First-principles data

Task: estimate the r2SCAN meta-GGA result for the (010) surface of RbBr2Cl (Cm) (10.2 Å film) (remark: doubtful: it includes the strain energy of another functional's geometry).
Answer: surface energy 0.1 J/m²

Task: estimate the HSE06 hybrid DFT result for the (11-20) surface of Sc4InGeC2 (P-6m2) (6.6 Å film) (remark: doubtful: it includes the strain energy of another functional's geometry).
Answer: surface energy 1.5 J/m²

Task: estimate the BEEF-vdW result for the (101) facet of B<sub>2</sub>CoFe<sub>2</sub> (P4/mbm, tetragonal) (3.8 Å thin film) (remark: doubtful: it includes the strain energy of another functional's geometry).
Answer: surface energy 2.9 J/m²

Q: What does r2SCAN meta-GGA give for the (001) surface of SrRuPb2O6 (P21/c) (12.4 Å film) (remark: doubtful: it includes the strain energy of another functional's geometry)?
A: The surface energy is 0.6 J/m².

Q: What does HSE06 hybrid DFT give for the (010) facet of AlCaPt (Pbcm, orthorhombic) (15.1 Å thin film) (remark: doubtful: it includes the strain energy of another functional's geometry)?
A: The surface energy is 1.3 J/m².

Task: estimate the DFT (PBEsol) result for the (110) surface of Ti3Ni5 (P4/mmm) (6.5 Å film).
Answer: surface energy 2.1 J/m²

Q: What does optB88-vdW give for the (110) facet of ordered Ta<sub>0.5</sub>Nb<sub>0.5</sub>Mo (P4/mmm, tetragonal) (6.8 Å thin film) (remark: doubtful: it includes the strain energy of another functional's geometry)?
A: The surface energy is 2.9 J/m².

Task: estimate the DFT-LDA result for the (100) facet of Ag<sub>2</sub>Se (Pnma, orthorhombic) (10.5 Å thin film) (remark: doubtful: it includes the strain energy of another functional's geometry).
Answer: surface energy 0.4 J/m²

Q: What does MACE-MPA-0 (machine-learned potential) give for the (101) facet of AlRh<sub>2</sub>Sc<sub>3</sub> (P4/mmm, tetragonal) (12.3 Å thin film)?
A: The surface energy is 1.7 J/m².

Q: What does r2SCAN meta-GGA give for the (010) facet of AuBaBi<sub>2</sub>Pt (P2<sub>1</sub>/m, monoclinic) (9.8 Å thin film)?
A: The surface energy is 0.6 J/m².

Task: estimate the HSE06 hybrid DFT result for the (100) surface of TiNiGe2 (P4/nmm) (5.5 Å film) (remark: doubtful: it includes the strain energy of another functional's geometry).
Answer: surface energy 1.8 J/m²

Q: What does PBEsol+SOC give for the (001) surface of Ni8Al (I4/mmm) (3.5 Å film)?
A: The surface energy is 2.5 J/m².

Task: estimate the r²SCAN+rVV10 result for the (010) facet of AsSc<sub>3</sub>Te (P2<sub>1</sub>/m, monoclinic) (3.9 Å thin film).
Answer: surface energy 1.2 J/m²

Q: What does TM give for the (10-10) surface of Ti3Mo3Al2 (R32) (10.2 Å film) (remark: doubtful: it includes the strain energy of another functional's geometry)?
A: The surface energy is 2.6 J/m².

Task: estimate the WC result for the (11-20) facet of CdS<sub>2</sub>TeZn<sub>2</sub> (P3m1, trigonal) (10.2 Å thin film) (remark: doubtful: it includes the strain energy of another functional's geometry).
Answer: surface energy 0.4 J/m²

Q: What does PET-OMAD-S (machine-learned potential) give for the (110) facet of Br<sub>2</sub>Zn (I-42d, tetragonal) (8.2 Å thin film)?
A: The surface energy is 0.2 J/m².

Task: estimate the DFT (PBEsol) result for the (100) surface of K2MgGeS4 (I-42m) (3.8 Å film).
Answer: surface energy 0.3 J/m²

Q: What does SOGGA give for the (010) surface of Ba3SiI2 (Fddd) (10.4 Å film) (remark: doubtful: it includes the strain energy of another functional's geometry)?
A: The surface energy is 0.3 J/m².

Task: estimate the HISS result for the (001) facet of Mo<sub>6</sub>VW<sub>5</sub> (Immm, orthorhombic) (19.9 Å thin film) (remark: doubtful: it includes the strain energy of another functional's geometry).
Answer: surface energy 3.8 J/m²

Q: What does PET-MAD-S 1.6 (machine-learned potential) give for the (110) surface of Ag2CuIn4 (C2/m) (12.2 Å film)?
A: The surface energy is 0.8 J/m².

Q: What does r2SCAN meta-GGA give for the (100) facet of BaCaPb (Pnma, orthorhombic) (8.8 Å thin film) (remark: doubtful: the cell's symmetry or starting geometry may have kept it from a lower structure)?
A: The surface energy is 0.8 J/m².

Task: estimate the vdW-DF-C09 result for the (110) facet of Pd<sub>4</sub>Pt<sub>5</sub>Rh (P4/mmm, tetragonal) (5.8 Å thin film) (remark: doubtful: it includes the strain energy of another functional's geometry).
Answer: surface energy 2.5 J/m²

Task: estimate the r2SCAN meta-GGA result for the (110) facet of AgBaPdSr (F-43m, cubic) (10.8 Å thin film).
Answer: surface energy 0.5 J/m²

Q: What does DFT (PBEsol) give for the (10-10) surface of Pt3Sn (P63/mmc) (9.8 Å film)?
A: The surface energy is 1.3 J/m².

Q: What does r²SCAN+rVV10 give for the (010) facet of AgInMg<sub>2</sub>Se<sub>4</sub> (Cm, monoclinic) (8.5 Å thin film)?
A: The surface energy is 0.5 J/m².

Task: estimate the PET-MAD-S 1.6 (machine-learned potential) result for the (10-10) facet of Cu<sub>2</sub>Pt (P-3m1, trigonal) (4.6 Å thin film).
Answer: surface energy 1.9 J/m²

Task: estimate the DFT-LDA result for the (10-10) facet of Cl<sub>6</sub>LiTiTl<sub>2</sub> (R-3, rhombohedral) (6.0 Å thin film) (remark: doubtful: it includes the strain energy of another functional's geometry).
Answer: surface energy 0.4 J/m²

Q: What does HISS give for the (100) facet of CoMoNi<sub>2</sub>Si<sub>5</sub> (I-4m2, tetragonal) (7.5 Å thin film) (remark: doubtful: it includes the strain energy of another functional's geometry)?
A: The surface energy is 2.0 J/m².

Q: What does HISS give for the (010) surface of Ba3Al2GeSi (Imm2) (12.5 Å film) (remark: doubtful: it includes the strain energy of another functional's geometry)?
A: The surface energy is 0.8 J/m².

Q: What does rev-vdW-DF2 give for the (10-11) facet of Ag<sub>2</sub>Ti (P6/mmm, hexagonal) (6.7 Å thin film) (remark: doubtful: it includes the strain energy of another functional's geometry)?
A: The surface energy is 1.4 J/m².

Task: estimate the HSEsol result for the (0001) facet of AlAu (P6<sub>3</sub>/mcm, hexagonal) (4.8 Å thin film) (remark: doubtful: it includes the strain energy of another functional's geometry).
Answer: surface energy 1.2 J/m²

Task: estimate the DFT (PBEsol) result for the (010) facet of Mn<sub>2</sub>O<sub>8</sub>WZr (Cmmm, orthorhombic) (3.5 Å thin film) (remark: not the ground state).
Answer: surface energy 0.5 J/m²